Calculated properties

HISS gives a-Ga₂O₃:O_i (at a site where it rests at charge 0 as a peroxide ion, with O bonded to Ga at 1.93 Å, Ga at 1.95 Å, and O bonded to Ga at 1.93 Å) (remark: a learned potential made the glass; not checked against measurements, and a related check on crystals missed; one site in one model; includes a lasting rearrangement of the glass) a (2-/0) thermodynamic transition level below the conduction band edge of 2.06 eV and a (2-/0) thermodynamic transition level above the valence band edge of 2.67 eV.
hybrid DFT (HSE06) predicts that Al on Si's site next to Al on Si's site in diamond cubic Si in Fd-3m (net spin 1 μB at charge -1 and 0 μB at charge -2) (remark: the pair isn't bound at some charges) has a (2-/-) thermodynamic transition level above the valence band edge of 1.04 eV and a (2-/-) thermodynamic transition level below the conduction band edge of 0.09 eV.
RPBE//rev-vdW-DF2 gives SiHI₂ adsorbate on the Si-terminated (111) surface of CoSi₂ precovered with 3.4 C₂H₅C₅H₄ per nm² (1.49 nm² cell) (remark: the same calculation in rev-vdW-DF2 missed its lab check on clean surfaces; an adsorbed state may be short-lived; the layer has a lower arrangement that the search missed; the clean surface's cell may differ in width) a change in adsorbate binding energy from the clean surface (positive = weakened, negative = strengthened) of 1.41 eV.
DFT (r2SCAN) predicts that an added Si atom in Ni2Al3 in P-3m1 (having taken the site of one Al, which it pushed off) has a displacement of the Si atom from the nearest ideal Al lattice site of 0.27 angstrom.
LAK on r2SCAN geometries predicts that an O atom (bonded to 3 Ga; 3.09 Å from the defect) at an O vacancy holding one H (charge +1; as H on metal; the missing O was bonded to 3 Ga; nearest metals Ga at 1.8 Å, Ga at 1.9 Å, Ga at 2.9 Å, Ga at 3.5 Å and Zn at 3.5 Å) in amorphous Ga-Zn oxide (Ga:Zn = 2:1) (remark: such values missed their lab check; a learned potential made the glass) has a ¹⁷O quadrupole coupling C_Q (eQV_zz/h) of 5.07 MHz.
optB88-vdW//rev-vdW-DF2 gives AlH(CH₃)₂* → AlH(CH₃)* + CH₃* on the (111) face of Al₃Sc, Al/Sc-terminated, with 8.6 Cl nm⁻² preadsorbed (1.16 nm² cell) (remark: the same calculation in rev-vdW-DF2 missed its lab check on clean surfaces' barriers; any barrier to entering the layer is left out) a transition-state energy relative to the gas-phase reactant of -0.12 eV.
DD-RSH-CAM predicts that Er incorporated on the Cd sublattice (ErCd) in CdMg₃Te₄ in P4̄3m (an ordered alloy) (remark: this method missed its lab check) has a highest stable defect charge state of 1 e and a lowest stable charge state of -1 e.
PBEsol on rescaled r2SCAN geometries predicts that one C atom captured by the B monovacancy in HfB₂ in P6/mmm (C next to 3 B, including the vacancy's formation, C taken from CH4 with release of H2, removed B referred to the pure element) (remark: not checked against measurements) has a solution energy E_sol excluding zero-point energy of 3.21 eV and an energy of solution corrected for zero-point vibrations using r2SCAN frequencies of 2.66 eV.
ωB97M-V/SMD//B3LYP-D4 gives the aqueous cleavage of the Si-O bond of Si(OH)3-OTi(OH)3 (a cluster model of a silicate of Ti) by water (3 further explicit waters, in pure water, associative path) (remark: this method missed its lab check; the metal has fewer neighbors than in many solids, so may react far more easily than its film; the metal may hold too few waters; forms with a further bridge, which can be much lower, were left out) a common logarithm of the transition-state theory (TST) rate per bond per second in pure water at 25 °C of 1.9.
r2SCAN ΔSCF gives an O atom (neighbours Zn at 1.90 Å (which has 3 O), Zn at 1.97 Å (4 O), Zn at 2.02 Å (4 O), Zn at 2.05 Å (4 O); 2.74 Å from the defect) at an O vacancy (charge +2; the missing O was bonded to 1 Ga and 3 Zn; nearest metals Zn at 2.3 Å, Zn at 2.5 Å, Zn at 2.6 Å, Ga at 2.8 Å and Zn at 3.2 Å) in amorphous InGaZnO_x (In/Ga/Zn molar ratio 1/3/6) (remark: not checked against measurements; a learned potential made the glass; includes a lasting rearrangement of the glass; without the cell's charged background, about 0.2 eV higher per unit of positive charge) a ΔBE(O 1s) relative to the O mean in the defect-free film of 0.58 eV.
hybrid DFT (HSE06) predicts that a pair made of As incorporated on the N sublattice and F incorporated on the N sublattice (AsN–FN) in alpha-GaN (net spin 0 μB at charge +2 and 1 μB at charge +1, in a metastable form at charge +2) (remark: one charge is never the lowest (negative U); such barriers missed their lab check, and real ones can be far lower) has a classical hole trapping barrier from configuration-coordinate potential energy curves, defect charge +1 before capture of 0.32 eV.
r2SCAN on r2SCAN+rVV10 geometries predicts that an N atom (bonded to 2 H and C, and to La of the surface; donating 2 H bonds to O) of intact adsorbed aniline on hydroxyl-covered hexagonal La₂O₃(0001) bearing 10.0 OH groups per square nanometer (coverage 0.83 per nm²) (remark: one of several forms of this termination; the surface is metastable, as it has a lower form; a bond of the surface opens; a little less sure, as it converged slowly) has a Bader charge of N with the core hole (hole charge included) of -1.34 e and a core-hole-induced increase in the adsorbate's Bader electron count (overestimates CT) of 0.16.
binary-encounter-Bethe (BEB) theory on Hartree-Fock orbitals with an ωB97M-V threshold gives gaseous Ba(OH) (name: hydroxobarium) (remark: this method missed its lab check; too low, as an outer core shell is left out) a total electron ionization (EI) cross-section maximum of 8.62 Å².
LDA on r2SCAN+rVV10 geometries gives the short-circuited Mo(110)/Pca2_1-ZrO₂(001)/Mo(110) heterostructure (8 cation planes thick, bcc Mo strained to fit the film, abrupt single-domain model, polarization counted from cubic fluorite, with 1/2 O removed for each outermost cation at its top interface, polarized toward the top interface) (remark: not checked against measurements; includes any change in the interface's reconstruction) an energy relative to the stoichiometric interface (O₂ reference at 0 K, uncorrected) of 4.81 eV per O removed.
DFT (r2SCAN) predicts that volume diffusion of aluminum in rhodium (remark: this method missed its lab check) has a migration barrier of the Al_Rh–V_Rh complex of 1.70 eV.
PBEsol on HSE06 geometries predicts that an O vacancy with added H (charge -1; 0.9 Å into the amorphous SiO2 from the interface at the Ga face (0001) of GaN; nearest its centre are H at 0.0 Å, Ga at 1.5 Å and O at 2.5 Å) in a stack of SiO₂/GaN stack with interfaces on the polar GaN faces (remark: atoms' shifts narrowly missed their lab check; one small model of the interface; atoms move off their sites) has a defect-induced Ga 2p BE shift without final-state effects (one atom 3.6 Å from the defect center, lower signed value of the 2 site types there) of -0.57 eV and a defect-induced ΔE_B(Ga 2p) (initial state, one atom 3.6 Å from the defect center, higher of 2 distinct values there) of -0.40 eV.
ωB97M-V//ωB97X-D3(BJ) predicts that the gas-phase dissociation Co(CO)2(NO)(NCMe)⁻ (in loosely held pieces) → Co(CO)2(NCMe)⁻ + NO (NCMe: acetonitrile) (remark: not checked against measurements; the double hybrid and the other functionals disagree; the ion may have a lower form; spin-contaminated) has a dissociation energy D_0 of 1.26 eV.
DFT (r2SCAN) predicts that Ba-doped antipolar orthorhombic Pbca HfO₂ with 6.25% Ba on the cation sites and 3.12% charge-compensating O vacancies on the O sites (clamped to the polar phase's (001) plane at 0% biaxial strain, in its own lowest orientation, one quasi-random Hf30Ba2O62 cell) (remark: not checked against measurements) has a shortest pseudocubic lattice parameter of 5.030 angstrom, an intermediate axis length of the pseudocubic unit cell of 5.119 angstrom and a maximum pseudocubic lattice parameter of 5.295 angstrom.
r2SCAN+rVV10//rev-vdW-DF2 predicts that the reaction NiCp(NO)* → Ni(NO)* + (Cp)* on Al/Ni-terminated NiAl(110) precovered with 10.7 H per nm² (0.94 nm² cell) (remark: the same calculation in rev-vdW-DF2 missed its lab check on clean surfaces' barriers; the barrier may be too high, as the path starts above the reactants' lowest state; the saddle has no imaginary mode on a rigid slab; the layer rearranges into a higher form than its reference, and a lower one may exist; the clean surface was searched harder than the layer) has a ΔΔE_TS (covered − clean, each vs. gas phase) of 2.19 eV.
ωB97M-V//ωB97X-D3(BJ) gives the gas-phase abstraction by Cl from Cu(acetylacetonate)2, giving Cu(CH₃C(O)CHC(CH₂)O)(acetylacetonate) + HCl (acac: acetylacetonate) (remark: this method missed its lab check on activation energies) an enthalpy of activation at 298 K (triplet pathway, from separated reactants) of -10.0 kJ mol⁻¹.
r2SCAN+rVV10 gives the reaction SiMe3(NMe2) → SiMe3* + NMe2* (dissociative adsorption) on clean (111) surface of Ni (0.83 nm² cell) (remark: other bonds change too) a ZPE(product) − ZPE(separated reactants) of -0.04 eV.
harmonic transition-state theory on RPBE//rev-vdW-DF2 predicts that SiBr₂* dissociation to SiBr* and Br* on Mo/Si-terminated t-MoSi₂(110) has a log10 of the rate constant of the forward reaction in s⁻¹ at 200 °C of 8.5, a log10 of the rate constant of the forward reaction in s⁻¹ at 300 °C of 9.2, a log10 of the rate constant of the forward reaction in s⁻¹ at 400 °C of 9.7, a log10 of the backward rate constant in site⁻¹ s⁻¹ at 300 °C and unit coverages of 7.7 and a log₁₀ of the surface reaction probability per collision from the gas phase at 300 °C of 0.0.
HSE06-D3//r2SCAN+rVV10 gives Zr(NEtMe)4 adsorbed on bare Si0.5Ge0.5(100), with buckled dimers (p(2×2)) (coverage 0.41 per nm², intact) (remark: the same calculation in r2SCAN+rVV10 missed its lab check; partly dissociated, with a bond stretched by over 18%; one random arrangement of the alloy) an adsorption energy, negative when adsorption is favourable of -3.99 eV.
hybrid DFT (HSE06) gives Pt in an interstitial position (Ptᵢ) in periclase (MgO) (in the lowest form on its migration path) (remark: not checked against measurements) a minimum principal component of the elastic dipole tensor, charge state +2, Fermi level at the valence band maximum (positive for expansion) of 15.8 eV, a P_2 (principal elastic dipole components ordered P_1 ≤ P_2 ≤ P_3, positive = expansive), q = +2, E_F = E_VBM of 43.4 eV and a largest principal elastic dipole component, q = +2, Fermi level referenced to and set at the VBM (positive sign for lattice dilation) of 49.1 eV.
r2SCAN+rVV10 predicts that single Y atom on suspended h-BN monolayer containing one Stone-Wales (5-7-7-5) defect (where it lands from above, in a periodic sheet of 72 atoms) (remark: the atom heals the defect) has a highest occupied level relative to vacuum on the atom side of -3.43 eV and a lowest unoccupied level relative to vacuum on the atom side of -2.35 eV.
harmonic transition-state theory on r2SCAN+rVV10//rev-vdW-DF2 gives the reaction Hf(N(CH3)2)(NH2)(Cp)* → Hf(N(CH3)2)Cp(NH)* + H* on Hf/N-terminated HfN(100) (remark: the same calculation in rev-vdW-DF2 missed its lab check on barriers; the barrier may be too low, as DFT didn't follow the whole path) a log10 of the rate constant of the forward reaction in s⁻¹ at 200 °C of 5.7, a log10 of the rate constant of the forward reaction in s⁻¹ at 300 °C of 7.0, a log10 of the rate constant of the forward reaction in s⁻¹ at 400 °C of 7.9 and a log10 of the backward rate constant in site⁻¹ s⁻¹ at 300 °C and unit coverages of -1.0.
r2SCAN ΔSCF on r2SCAN+rVV10 geometries predicts that a C atom (in C6O5W; bonded to O and W, and to N of the surface) of reacted W(CO)6 (split into C6O5W (on Al and N) and O (on Al)) on bare AlN(10-10) (coverage 1.08 per nm²) (remark: its lab check passed, but had no case like this; other products may be lower; less sure, as electrons probably drifted into a level that the hole pulls down) has an E_B(C 1s) (adsorbate-free surface E_vac = 0, calibrated to one experimental line) of 291.71 eV.
optB88-vdW on rev-vdW-DF2 geometries predicts that an ordered monolayer of the thiol C18H38S (R-SH → RS* + ½ H2, R = octadecyl) on bare WC(0001), ending in W (3.9 molecules per nm², 2 per cell) (remark: not checked against measurements; noisy by about 0.05 eV) has a WF of the uncoated surface of 5.10 eV.
DFT (r2SCAN) gives Mo incorporated on the Nb sublattice (MoNb) in NbB₂ in P6/mmm (remark: not checked against measurements; the ideal crystal is unstable in this method) a defect formation energy of dissolved Mo, chemical potentials fixed by bulk Mo and bulk Nb of 1.49 eV.
r2SCAN molecular dynamics gives a PKA on the Se sublattice of WSe₂ (2H polytype, bonded to 3 W, 150-atom cell at 0 K, at r2SCAN+rVV10's lattice, kicked along [0.7 0.3 -1 0.48], 31° from pointing at a bonded neighbour, on a line that passes 0.9 Å from the Se atom 4.6 Å ahead, one trajectory after a recoil of 67.5 eV) a ΔE_pot at 6.21 fs (relative to the pristine crystal) of 7.41 eV, a ΔE_pot at 8.09 fs (relative to the pristine crystal) of 13.56 eV, a ΔE_pot at 12.27 fs (relative to the pristine crystal) of 25.33 eV, a ΔE_pot at 18.28 fs (relative to the pristine crystal) of 19.88 eV, a ΔE_pot at 28.27 fs (relative to the pristine crystal) of 18.41 eV and a ΔE_pot at 41.34 fs (relative to the pristine crystal) of 26.38 eV.
DFT (r2SCAN) predicts that volume diffusion of hydrogen in molybdenum (remark: this method missed its lab check) has an E_m of interstitial H of 0.17 eV.
PBEsol ΔSCF on r2SCAN+rVV10 geometries predicts that a C atom (bonded to H and 2 C, and to Hf of the surface; one of 2 alike) of intact adsorbed Ru(EtCp)2 on clean monoclinic HfO₂(001) surface (coverage 0.95 per nm²) (remark: not checked against measurements; the surface is metastable, as it has a lower form; partly dissociated, with a bond stretched by over 18%; a bond of the surface opens) has a core-level C 1s binding-energy shift (relative to C bonded to H, 2 C and Ru in gaseous Ru(EtCp)2, a mean over 2 such atoms) of -0.10 eV.